Within HSE06, Ba1 Nb1 O6 Sr1 Y1 (space group F-43m) is found to have a calculated least direct gap of 4.51 eV and a calculated band gap with spin-orbit coupling of 4.48 eV. Within HSE06, the bismuth indium selenide BiIn2Se4 (space group I4/m) is found to have a calculated least direct gap of 1.73 eV and a calculated band gap with spin-orbit coupling of 1.26 eV. Within HSE06, Ag8 S1 Se6 (space group Pm-3) is found to have a calculated least direct gap of 0.80 eV, a calculated band gap with spin-orbit coupling of 0.80 eV and a calculated least direct gap with spin-orbit coupling of 0.80 eV. the strontium oxide SrO (space group P63/mmc) was studied in HSE06, where its calculated least direct gap equals 4.00 eV and its calculated band gap with spin-orbit coupling equals 4.00 eV. In experiments on SrO (Fm-3m), the band gap is 5.8 eV. In experiments on SrO (NaCl structure, Fm-3m), the smallest direct gap is 5.79 eV (2 K, at X).